Task: estimate the PBEsol result for zinc-blende silver(I) chloride (remark: doubtful).
Answer: static k value 6.9
Experiment gives AgCl (cerargyrite, Fm-3m) a static permittivity of 12.3.

Task: estimate the PBE result for orthorhombic Ga4P3As (Amm2) (at 1.5 gigapascals) (remark: doubtful).
Answer: static k value 13.3